DFT results

Within PET-OMat-S (machine-learned potential), InZnRh<sub>4</sub>Sc<sub>2</sub> (space group R-3m, no. 166) is found to have an enthalpy of formation of -0.78 eV per atom.

Within rev-vdW-DF2, HgClI (space group P21/m) is found to have an enthalpy of formation of -0.62 eV per atom.

Experiment gives In2Te3 (F-43m) a formation enthalpy of -191.7 kJ/mol, or -0.3974 eV/atom. In<sub>2</sub>Te<sub>3</sub> (space group Fmm2, no. 42) was studied in PET-OMAD-S (machine-learned potential) (remark: doubtful: it includes the strain energy of another functional's geometry), where its enthalpy of formation equals -0.22 eV per atom.

BiIn<sub>5</sub>Pd<sub>2</sub>Ni<sub>2</sub> (space group P3m1, no. 156) was studied in HSE06, where its enthalpy of formation equals -0.36 eV per atom.